Crystal & Symmetry & Case & Functional & Result & measured \\
\hline
Zr2NS2Cl & P-3m1 & - & r2SCAN+rVV10 & net moment 0.00 μB per atom & - \\
KAuF₄ & I4/mcm & - & r2SCAN+rVV10 & density 5.25 g/cm³; energy above competing phases -117 meV/atom; cohesive energy 3.35 eV/atom & density 5.07 g/cm³ (KBrF4 type, powder, X-ray density) \\
Rb2Na2BeP2 & R-3m & gap: HSE06, wavelength: 589, thickness: 500 & r2SCAN with independent particles and HSE06's gap, at 589 nm & refractive index at 589 nm 2.54; birefringence at 589 nm 0.402 & - \\
Ba₂Ti₂SiO₈ & Pc & - & PBE0 & energy of formation -3.20 eV per atom & - \\
TiTa₂C₂ & R3̄m & - & r2SCAN & energy of formation -0.85 eV per atom & - \\
ordered In₀.₂₅Ga₀.₅Al₀.₂₅Se & P3m1 & - & r2SCAN with independent particles and rev-vdW-DF2's gap, where absorption reaches 1 per μm & photon energy at which absorption reaches 1 per μm 1.32 eV & - \\
NaZnSb & P6₃mc & - & HSE06 & theoretical band gap 0.68 eV & - \\
TcRuSi₂ & Fm3̄m & - & PBE & net moment 0.00 μB per atom & - \\
CaPt2Ge2 & I4/mmm & - & r2SCAN & energy of formation -0.78 eV per atom & - \\
cryolite (Na₃AlF₆) & - & - & r2SCAN & net moment 0.00 μB per atom & - \\
NiAs-type CoAs & - & - & r2SCAN & density 8.27 g/cm³; energy above competing phases 45 meV/atom; cohesive energy 3.96 eV/atom; states at Fermi level 0.57 per eV per atom & CoAs (modderite, Pnma): density 8.28 g/cm³ (calculated from X-ray cell) \\
Sb(TeO₃)Br & P3m1 & - & HSE06 & theoretical band gap 3.01 eV & - \\